DFT results

## monoclinic ZrO₂ [No. 14], pair made of an O monovacancy and a substitutional F impurity at the O site, charge 0, spin 1/2, on the O site with 4 Zr at a mean 2.21 Å and the O site with 3 Zr at a mean 2.09 Å, about C1 symmetry, nucleus: Zr with 7 O at 2.04 to 2.29 Å, 5.81 Å from the atom with the most spin
DD-PBE0 on HSE06 geometries results
remark: hardly checked against measurements for such a metal; the orbital term is left out, and may be large; the isotropic part lacks core polarization
⁹¹Zr dipolar hyperfine term T (A∥ = a_iso + 2T): 0.48 MHz

## monoclinic ordered Hf₀.₅Zr₀.₅O₂ [No. 7], substitutional La impurity at the Hf site, polar orthorhombic phase, Hf and Zr in alternate (001) planes, charge +1, spin 1, about C1 symmetry, nucleus: Zr with 7 O at 2.03 to 2.28 Å, 7.62 Å from the atom with the most spin
hybrid DFT (HSE06) results
remark: a lower, rearranged state exists; the defect's images may have set the spin's place; the isotropic part lacks core polarization
⁹¹Zr dipolar hyperfine term T (A∥ = a_iso + 2T): -2.78 MHz